First-principles data

| Compound | Symmetry | System | Functional | Remark | Result |
|---|---|---|---|---|---|
| zinc sulfide | P6$_3$mc | WZ, [0001] tension, other σ$_{ij}$ = 0 | HSE06 on r²SCAN geometries | the same calculation in r2SCAN missed its lab check | theoretical tensile strength (estimated at the strain of the r2SCAN stress peak) 11.9 GPa |
| the Σ3 (112)[1-10] symmetric tilt grain boundary in CsCl-type IrAl | - | pulled along its normal at 0 K with the lateral lattice held, 40-site bicrystal 4.2 Å across at its narrowest with boundaries 12 Å apart, 450 eV cutoff | DFT (r2SCAN) | not checked against measurements; usually a few % past an instability | highest normal stress reached in ideal tensile deformation 30.9 GPa |